Computed values

Within RPBE ΔSCF on r²SCAN+rVV10 geometries, a Cl atom (bonded to Ta, and to Ir of the surface; one of 4 alike) of intact adsorbed TaCl5 on bare Ir(111) (coverage 0.98 per nm²) (remark: its lab check passed, but had no case like this) is found to have an EB(Cl 2p3/2) (EF = 0, calibrated to one experimental line) of 198.31 eV. Within B2GP-PLYP-D3(BJ)//ωB97X-D3(BJ), dissociative electron capture by gaseous GeCl₃(NSi₂H₆) to give GeCl₂(NSi₂H₆) + Cl⁻ (remark: not checked against measurements) is found to have a reaction threshold energy from thermochemistry at 0 K of 0.37 eV. the first transition state in the aqueous cleavage of the Ge-Ge bond of GeH(OH)2-GeH3 (a cluster model of germanium) by HF (3 further explicit waters, etchant at 1 mol/L, associative path; at this point: Ge-F forms and 2 H transfers) was studied in B3LYP-D4/C-PCM, where its distance between the central Ge and the leaving Ge equals 2.431 Å, its magnitude of the imaginary wavenumber equals 670 cm⁻¹, its r(Ge–F, forming) equals 2.284 Å and its ∠(forming bond, bond to LG) equals 81 deg. Ge-doped InP (F-43m, 3.1×10²⁰ cm⁻³, 1.56% of P sites substituted) (periodic array of neutral dopants, at the undoped r2SCAN+rVV10 lattice, no spin-orbit coupling) was studied in LAK on r²SCAN geometries (remark: not checked against measurements; its carriers are neither clearly free nor bound; the valence band edge is ill-defined), where its ΔE_VBM (doped − undoped, lowest sublevel, minority spin) equals -0.200 eV, its VBM spectral weight in the lowest of its split levels (minority spin) equals 32 %, its ΔE on doping, 2nd-lowest split VBM level (minority spin) equals 0.161 eV and its share of the valence-band-edge spectral weight in its second-lowest split component (minority spin) equals 67 %. Within r²SCAN+rVV10, CO adsorbed on an amorphous Al₂O₃ surface carrying 7.2 F per nm² (coverage 0.90 per nm², intact) (remark: one small patch, and a learned potential made the glass; the surface is metastable, as it has a lower form) is found to have a surface distortion energy of 0.16 eV, a deformation energy of the adsorbate of 0.00 eV, an adsorbate-surface interaction energy relative to the deformed fragments of -0.78 eV, a nonlocal correlation contribution to the adsorption energy (dispersion) of -0.09 eV, a change in zero-point energy upon adsorption of 0.06 eV and a largest harmonic wavenumber of the adsorbed species of 2270 cm⁻¹. interstitial H near the interface of amorphous HfO2 on amorphous In3GaZn2O8 (0.8 Å into the amorphous In3GaZn2O8 from interface 2, bonded to 1 O at charge +1, bonded to 1 In at charge -1) was studied in hybrid DFT (HSE06) (remark: one site in one model), where its net spin polarization N↑ − N↓ in charge state +1 equals 0.00 Bohr magnetons, its minimum bond length at the H atom (H–O bond), charge state +1 equals 0.976 Å and its intrinsic atomic orbital (IAO) partial charge of H in charge state +1 equals 0.34 e. antipolar orthorhombic (Pbca) ZrO2 with Sc on 6.25% of the cation sites, compensating vacancies on 1.56% of the O sites and uncompensated vacancies on 1.56% of the O sites (stress-free, one quasi-random Zr30Sc2O62 cell) was studied in DFT (LDA) (remark: not checked against measurements), where its ΔE vs. Pca2_1 equals -9.2 meV per formula unit. A phosphorus self-interstitial in GaP (gallium(III) phosphide) (charge 0, spin 1/2, about Cs symmetry, nucleus: Ga with 4 P at 2.36 to 2.37 Å, 5.42 Å from the atom with the most spin, mean of 2 alike) was studied in hybrid DFT (HSE06) (remark: the isotropic part lacks core polarization), where its isotropic hyperfine parameter a(⁶⁹Ga) equals 23.7 MHz and its ⁶⁹Ga anisotropic hyperfine parameter b (A∥ = a + 2b) equals 2.98 MHz. Ta at the Σ3 (110) twist grain boundary in bcc Mo (substituting for Mo, 1.19 solute atoms per nm²) was studied in PBEsol + Landauer transport (remark: the same calculation in r2SCAN missed its lab check on pure metals' clean boundaries; the solute hardly binds there; the solute's site lies off the boundary plane; may not be converged), where its solute-induced increase in specific grain boundary resistance equals 0.013 fΩ m², its areal resistance equals 0.754 fΩ m², its mean probability of electron backscattering at the interface equals 47.5 % and its specific Landauer conductance (per unit area) equals 0.6293 ×10¹⁵ S/m². a free-standing (001) film of 4 cation layers cut from polar orthorhombic (Pca21) ZrO2 (polar axis c, with 1 × (F⁻ added on the positive face and O replaced by F on the negative face) per 27 Å² cell) was studied in one-shot HSE06 on r²SCAN+rVV10 orbitals and geometries (remark: this method missed its lab check; the k-mesh can miss a band edge), where its ionisation potential from the bulk valence band maximum at the positively polarised face equals 7.52 eV and its bulk-based ionization potential (IP) of the negative polar face equals 8.65 eV. the reaction Ru(acac)3(g) + 33/17 BH3(g) → Ru(s) + 33/17 BH2OC(CH3)(CHC(CH3)(O))(g) + 15/17 CH3CHO(g) + 1.456 C2H4(g) + 0.6176 CO2(g) (acac: acetylacetonate) was studied in ωB97M(2) with measured sublimation enthalpies (remark: the same calculation in ωB97M-V missed its lab check), where its reaction enthalpy at 298 K equals -3.19 eV. Within LAK ΔSCF on r²SCAN geometries, an In atom (neighbours O at 2.12, 2.16, 2.16, 2.19, 2.29 and 2.39 Å; nearest metal Ga at 3.13 Å; 2.61 Å from the defect) at interstitial H (charge +1; as a hydroxyl; nearest metals In at 2.4 Å, In at 2.6 Å, In at 2.7 Å, In at 2.7 Å and Ga at 2.9 Å) in amorphous InGaO_x (In/Ga = 2/1) (remark: not checked against measurements; a learned potential made the glass; without the cell's charged background, about 0.2 eV higher per unit of positive charge) is found to have an EB(In 3d) − ⟨EB(In 3d, defect-free film)⟩ of 0.35 eV. Within r²SCAN-D4/SMD//B3LYP-D4, the aqueous-phase oxidation of In(OH)₂(H₂O)-AsH₂ (a cluster representing InAs) at the In-As bond by the HO₂⁻ ion (3 further explicit waters, etchant at 1 mol/L, an alternative to the lowest path found, multistep oxidation) (remark: this method missed its lab check; the metal has fewer neighbors than in many solids, so may react far more easily than its film; the metal may hold too few waters; ωB97M-V's barriers on metals are below measured ones) is found to have a maximum Gibbs energy rise from the reactants or any minimum to a later transition state at 25 °C of 69.8 kJ/mol. A Zn atom (with a share of the trapped electrons; neighbours O at 1.94, 1.97 and 2.19 Å; nearest metal Ga at 2.37 Å; 2.88 Å from the defect) at interstitial H (charge -1; as a hydroxyl; nearest metals Ga at 2.4 Å, Ga at 2.4 Å, Ga at 2.4 Å, Ga at 2.5 Å and Ga at 2.8 Å) in amorphous In-Ga-Zn-O (In:Ga:Zn = 1:4:1) was studied in HSE06 on r²SCAN geometries (remark: such values missed their lab check; a learned potential made the glass; it may ionize in a larger cell; metals trap two of the electrons, and in HSE06 such forms are almost never as stable as charge +1), where its ⁶⁷Zn quadrupole coupling C_Q (eQV_zz/h) equals 21.3 MHz and its quadrupolar asymmetry equals 0.56. the post-reaction complex of the abstraction MoF₆ + CH₃ → MoF₅ + CH₃F in the gas phase (doublet) was studied in ωB97X-D3(BJ), where its relative entropy at 298 K and 1 bar (vs. separated reactants) equals -96.8 J/(mol K), its Hirshfeld group charge Q of the atoms originating from the first reactant equals -0.24 e and its integrated spin density on the atoms of reactant 1 equals 1.00. Within rev-vdW-DF2//r²SCAN+rVV10, the reaction NH3(g) → NH2* + H* (dissociative adsorption; NH2 goes to the Ga atom and H to the N atom) at two bonded surface atoms (bare Ga and bare N) on Sc-substituted bare GaN(10-10) (single Sc, nearest same-type top-layer site not bonded to the reaction site) (1.32 nm² cell) (remark: not checked against measurements; the adsorbed state is at another site) is found to have an adsorption energy before reaction (negative if bound) of -1.47 eV. Within r²SCAN+rVV10, a vacuum-separated HfO₂ (-111) slab containing 6 cation layers and constructed from the monoclinic structure (space group P21/c) (bare, doped with 1 La for Hf and 1 interstitial H per 44 Å² cell, dopants in the second cation layer) (remark: not checked against measurements) is found to have an energy to dissolve hexagonal La₂O₃ along with H₂O in the host and precipitate monoclinic HfO₂ of 0.894 eV per La and a Δ(E_vac,near − E_vac,far) on doping (faces near to and far from the dopants) of 0.66 eV. gaseous IrCl3(OH)⁺ (singlet, cation of: trichloro(hydroxo)iridium) was studied in ωB97X-D3(BJ), where its θ_max(Cl–Ir–O) equals 119 deg. F migration by the vacancy mechanism in alpha-quartz GeO2 [P3121] (path: the lowest for long-range travel, on O's site, paired with a vacancy of O, charge +1) was studied in hybrid DFT (HSE06) (remark: a rival form or path lies close; not checked against measurements), where its activation volume for migration (positive when the barrier increases with pressure) equals -10.6 Å³, its strain derivative of the migration barrier for biaxial strain in the (001) plane (tensile positive) equals 18 meV/%, its smallest signed change in migration barrier per unit tensile strain over all orientations, uniaxial stress along [100] equals -27 meV/% and its (∂Em/∂ε)_max over orientations, uniaxial stress along [100], tension positive equals 41 meV/%. Within LAK on r²SCAN geometries, a Zn atom (bonded to 5 O; to 4 O without the defect; 3.81 Å from the defect) at an O vacancy (charge +2; the missing O was bonded to 1 In and 3 Zn; nearest metals In at 2.3 Å, Zn at 2.4 Å, Zn at 2.5 Å, Zn at 2.7 Å and Zn at 3.3 Å) in amorphous InZnO_x (In/Zn = 1/2) (remark: such values missed their lab check; a learned potential made the glass) is found to have a ⁶⁷Zn quadrupole coupling C_Q (eQV_zz/h) of -10.1 MHz. Within HSE06 on r²SCAN+rVV10 geometries, N in place of O at the 180° domain wall on (100) in polar orthorhombic (Pca21) ZrO2 (with the tetragonal pattern kept and the polar layers in register, charge -1, defect at (0.25, 0.75, 0.25) of the non-polar parent's cell, 3-fold O site, one defect per 51 Å² of wall, wall moving with oxygen staying in its cation tetrahedron) (remark: not checked against measurements; the fixed cell favours places midway through a step; depends on the cell's width; uncorrected for its images' field, which can attract the wall) is found to have an easier-direction activation barrier for a domain-wall step across the defect of 0.091 eV, an Ea for the wall step through the defect, harder direction of 0.206 eV, an overall energy barrier for the domain wall to pass the defect, easier direction of 0.312 eV and an Ea for domain-wall motion past the defect (overall, hard direction) of 0.313 eV. Within rev-vdW-DF2, Co(CO)(NO)* dissociation into Co(CO)* and NO* on the Co/Si-terminated CoSi₂(110) surface (remark: this method puts whole depositions too far uphill) is found to have a reaction energy with each species adsorbed separately of -0.97 eV. Within DFT (r2SCAN), an In atom (with a share of the trapped electrons; neighbours O at 2.16, 2.21 and 2.46 Å; nearest metal Ga at 3.00 Å; 1.43 Å from the defect) at an O vacancy (charge 0; the missing O was bonded to 3 In and 1 Ga; nearest metals In at 1.4 Å, Ga at 2.1 Å, In at 2.3 Å, In at 2.6 Å and Zn at 3.3 Å) in amorphous In-Ga-Zn-O (In:Ga:Zn = 3:2:1) (remark: not checked against measurements; a learned potential made the glass; it may ionize in a larger cell; with the core hole its sign may differ) is found to have an initial-state indium 1s core-electron binding energy minus its mean value in the film without defects of 0.46 eV and an initial-state In 1s core-level binding energy shift relative to the same atom in the defect-free structure of 0.56 eV. In in place of one W atom 2.2 Å below the W(110) surface was studied in r²SCAN+rVV10 on rescaled rev-vdW-DF2 geometries (remark: the same calculation in rev-vdW-DF2 missed its lab check on pure metals), where its substitution energy E_sub with InH₃ gas minus 3/2 H₂ as the In reservoir and solid W as the W reservoir equals -0.01 eV and its segregation energy ΔE_seg referenced to a like site 4.4 Å beneath the surface (negative values favour this site) equals 0.17 eV. Within r²SCAN+rVV10, wurtzite Al₀.₇₅Sc₀.₂₅N containing 33.3 at.% gallium relative to total cations (stress-free, one quasi-random Al20Ga16Sc12N48 cell) is found to have a stiffened longitudinal acoustic velocity along c of 8.32 km/s. A (100)-oriented surface of WSi₂ (tungsten silicide) [No. 139] (axes: 3.2 × 3.2 × 7.9 Å) was studied in r²SCAN+rVV10//rev-vdW-DF2 (remark: not checked against measurements), where its γ_surf equals 3.16 J m-2. C migration by the vacancy mechanism in monoclinic HfO2 [P21/c] (path: the lowest for long-range travel along one line, on O's site, paired with a vacancy of O, charge 0) was studied in DFT (r2SCAN) (remark: not checked against measurements), where its minimum eigenvalue of ΔPij = Pij(saddle) − ⟨Pij(ground state)⟩, averaged over orientations, P being the elastic dipole tensor (positive for expansion) equals -11.4 eV, its intermediate principal value of the saddle-point elastic dipole tensor relative to the orientation-averaged ground state (positive = expansive) equals 14.1 eV and its ΔP_max, largest principal elastic dipole of the transition state after subtracting the orientation-averaged ground-state dipole (positive for dilatation of the crystal) equals 19.0 eV. A Ga atom (bonded to 4 O; 3.49 Å from the defect) at an O vacancy holding one H (charge -1; as H on metal; the missing O was bonded to 3 Ga; nearest metals Ga at 1.6 Å, Ga at 1.8 Å, Ga at 2.1 Å, Ga at 3.4 Å and Ga at 3.4 Å) in amorphous GaZnO_x (Ga/Zn = 5/1) was studied in DFT (r2SCAN) (remark: not checked against measurements; a learned potential made the glass; metals trap two of the electrons, and in HSE06 such forms are almost never as stable as charge +1; without the cell's charged background, about 0.2 eV higher per unit of positive charge; with the core hole its sign may differ), where its initial-state gallium 1s core-electron binding energy minus its mean value in the film without defects equals 0.17 eV and its initial-state Ga 1s core-level binding energy shift relative to the same atom in the defect-free structure equals 0.03 eV. the reaction Al(CH3CH(CH2)CH3)Cl* → Al(CH3CH(CH2)CH3)* + Cl* on Al-terminated γ-TiAl(110) was studied in harmonic transition-state theory on r²SCAN+rVV10//rev-vdW-DF2 (remark: the same calculation in rev-vdW-DF2 missed its lab check on barriers; the slab's lower magnetic state isn't used), where its 200 °C forward rate constant, log10(k/s⁻¹) equals 10.4, its 300 °C forward rate constant, log10(k/s⁻¹) equals 10.7, its 400 °C forward rate constant, log10(k/s⁻¹) equals 11.0 and its lg(k_rev/s⁻¹) at 300 °C, site-normalised, unit coverages equals 11.9. Within r²SCAN on HSE06 geometries, N on O's site next to interstitial H in bixbyite In2O3 [Ia-3] (charge +1, spin 1/2, about C1 symmetry, nucleus: In with 5 O at 2.14 to 2.32 Å and 1 N at 2.15 Å, 2.15 Å from the atom with the most spin) (remark: this charge is never the stable one; the sign means little, as η is near 1) is found to have a ¹¹⁵In nuclear quadrupole coupling constant of -212 MHz. Within transition-state theory on rev-vdW-DF2//r²SCAN+rVV10, the reaction [C6H6N]* + MoO2Cl2 → Cl* + [C6H6N]MoO2Cl at a full inhibitor layer of aniline (bound by aniline + OH* → C6H6N* + H2O; 2.7 per nm²) on amorphous MoO3 with 4.1 OH per nm² (a model of molybdenum's native oxide) (1.46 nm² cell, gas at 10 Pa) (remark: not checked against measurements; an unconfirmed saddle; one patch of a glass that a learned potential made; with estimated vibrations) is found to have a log10 of the first-order rate constant for reaction of the adsorbed species, in s⁻¹, at 400 °C of 4.2. An N atom (in C4H11N2, which has no bond to the surface; bonded to H and 2 C; donating an H bond to O; N-C 1.32 to 1.45 Å) of reacted N,N'-dimethylacetamidine (turned into C4H11N2 (with H from the slab, with no bond to the surface)) on α-cristobalite SiO2(101) with 4.9 single silanols per nm² (coverage 0.61 per nm²) was studied in HSE06 ΔSCF on r²SCAN+rVV10 geometries (remark: its lab check passed, but had no case like this; other products may be lower), where its N 1s binding energy (referenced to the vacuum level of the adsorbate-free surface, calibrated to one measured line) equals 406.38 eV.